At the r²SCAN+rVV10 level, Rb3KTl2I6 in C2/m shows an energy of formation of -1.37 eV/atom.

At the r2SCAN level, HOSc in F-43m shows an energy of formation of -2.39 eV/atom.

At the r2SCAN level, AuNb5Rh6 in Immm shows an energy of formation of -0.42 eV/atom.

According to r2SCAN, Y2RuPt3Ge4 in P-4m2 has an energy of formation of -0.91 eV/atom.

At the r2SCAN level, Ba8PtSr6 in R-3 shows an energy of formation of -0.16 eV/atom.

At the r2SCAN level, Ga4RhSc in Cmcm shows an energy of formation of -0.58 eV/atom.

According to r2SCAN, Au2SbSn in R-3m has an energy of formation of -0.05 eV/atom.

At the r2SCAN level, Zr2Rh2Ga3 in C2/m shows an energy of formation of -0.80 eV/atom.

At the r2SCAN level, Ge4NiPd3Sr2 in P-4m2 shows an energy of formation of -0.64 eV/atom.

At the r2SCAN level, SrLa2Pd2 in P4/mbm shows an energy of formation of -0.59 eV/atom.

At the r2SCAN level, Mo4NbW3 in Pmmm shows an energy of formation of -0.06 eV/atom.

At the r2SCAN level, FeRh6Ru in P4/mmm shows an energy of formation of -0.04 eV/atom.

At the r2SCAN level, Nb4Mo3Re in Pmmm shows an energy of formation of -0.20 eV/atom.

At the r²SCAN+rVV10 level, AgCaCl5Tl2 in Cmc21 shows an energy of formation of -1.62 eV/atom.

According to r²SCAN+U, LiMg14MnO16 in Pmmm has an energy of formation of -2.93 eV/atom.

At the r²SCAN+rVV10 level, LiAgNpBr6 in P-31c shows an energy of formation of -1.39 eV/atom.

At the r2SCAN level, Ca4Pd2Au3 in P-3m1 shows an energy of formation of -0.69 eV/atom.

At the r²SCAN+rVV10 level, Br4Cl2Cu2Tl3 in I4/mmm shows an energy of formation of -0.77 eV/atom.

According to r2SCAN, Mg4SbSn in P4/mmm has an energy of formation of -0.24 eV/atom.

At the r2SCAN level, In4PdZr3 in P4/mmm shows an energy of formation of -0.48 eV/atom.

At the r2SCAN level, Ca4CuNi3 in Pmm2 shows an energy of formation of -0.07 eV/atom.

At the r2SCAN level, Fe2C in Pbcn shows an energy of formation of 0.20 eV/atom. When Fe2C (phase not stated) is measured, the formation enthalpy is 20.6 kJ/mol (298 K).

At the r²SCAN+rVV10 level, Cl8Cs3Mg2Rb in P-3m1 shows an energy of formation of -2.26 eV/atom.

At the r2SCAN level, Ag4Ba3Cu2 in C2/m shows an energy of formation of -0.18 eV/atom.

At the r2SCAN level, Mg5Sn6Y in C2/m shows an energy of formation of -0.18 eV/atom.

According to r²SCAN+rVV10, Br11InPb5 in C2/m has an energy of formation of -0.94 eV/atom.

According to r2SCAN, filled beta-manganese Co2Mo3N has an energy of formation of -0.15 eV/atom.

At the r2SCAN level, In2SnSr3 in Cmmm shows an energy of formation of -0.59 eV/atom.

At the r²SCAN+U+rVV10 level, Cl6HMoTl in P1 shows an energy of formation of -0.97 eV/atom.

At the r2SCAN level, OSc4Y in Cmcm shows an energy of formation of -0.94 eV/atom.

At the r²SCAN+rVV10 level, AsCsCuNa in P21/m shows an energy of formation of -0.42 eV/atom.

At the r2SCAN level, Cu3In in I4/mmm shows an energy of formation of 0.01 eV/atom.